Q: What does the Bethe-Salpeter equation for an X-ray absorption spectrum (on r2SCAN's bands) give for NSF3 [P63mc]?
A: The cross-section at the first peak of the F K edge by the Bethe-Salpeter equation is 3.074 Mb.